Simulation summary

formula; case; method; remark; coadsorption energy E_coads of both reactant molecules (negative = bound) [eV]
β-Si3N4(0001) with surface group densities of 6.0 nm⁻² for NH2 and 6.0 nm⁻² for NH; "etch step (*N)SiF3 + HCl(g) + NH3(g) → *NH + NH3(g) + SiClF3(g) (HCl breaking the last Si-N back bond, with NH3 as the proton's relay; once the site has reacted with 2 HF), 1.50 nm² slab model"; HSE06-D3(BJ)//r²SCAN+rVV10 with a ωB97M-V cluster correction; "not checked against measurements; a proton is already shared or passed in the adsorbed state"; -1.58